Compound & Space group & Method & Computed band gap [eV] \\
\hline
ThOBr2 & R3m & HSE06 & 4.17 \\